DFT results

Formula  Case  Theory  Remark  Shortest bond from adsorbate Cl to surface Y [Å]  Shortest bond from adsorbate Cl to surface O [Å]  Largest change in Cl-Cl bond length on adsorption [Å]
Cl2 on C-type (bixbyite) Y2O3(111) after fluorination to 3.1 bridging F per square nanometre  coverage 0.52 per nm², intact  r2SCAN+rVV10  partly dissociated, with a bond stretched by over 18%; at best metastable, as a reacted form is lower in r2SCAN+rVV10  2.73  1.98  0.384